| Formula | Space group | System | Theory | Result |
|---|---|---|---|---|
| AlN (aluminum nitride) | - | S_N-C_N pair, charge +1, spin 1/2, about Cs symmetry, nucleus: Al with 3 N at 1.87 to 1.89 Å and 1 C at 2.03 Å, 2.03 Å from the atom with the most spin | DD-PBE0 on HSE06 geometries | aluminum-27 nuclear quadrupole coupling eQV_zz/h 9.29 MHz; site spin magnetisation (Voronoi-cell integration) 0.071 electrons |
| alpha-alumina | R3̄c | Hᵢ-Ca_Al pair, charge +1, spin 1/2, about C1 symmetry, nucleus: Al with 6 O at 1.85 to 1.98 Å, 1.87 Å from the atom with the most spin | HSE06 hybrid DFT | aluminum-27 nuclear quadrupole coupling eQV_zz/h -1.40 MHz; quadrupole asymmetry parameter 0.80; site spin magnetisation (Voronoi-cell integration) -0.005 electrons; net s-electron spin within the atom's projector augmented-wave sphere -0.001 electrons; p-orbital spin population in the atom's PAW sphere -0.003 electrons; d contribution to the site's PAW-sphere spin magnetisation -0.001 electrons |